{"formula": "Zr3GaC", "sg": "Cmcm", "xc": "PBEsol", "formation enthalpy [eV atom⁻¹]": -0.74}
{"formula": "Mg3MoO6(11-20) slab", "sg": "R-3", "xc": "r²SCAN", "remark": "from the mean of two faces 0.6 eV apart; about 0.7 eV less on a face of like energy", "semi-local DFT ionization potential (IP) [eV]": 6.77, "χ (semilocal DFT) [eV]": 3.97}
{"formula": "wolframite-type ScTaO4", "xc": "HSE06", "theoretical direct gap E_g^dir [eV]": 5.83, "theoretical band gap in the presence of spin-orbit coupling [eV]": 5.82}
{"formula": "GaHf3N2", "sg": "P63/mmc", "xc": "r2SCAN+rVV10", "shear modulus μ [GPa]": 133, "Young's modulus [GPa]": 327}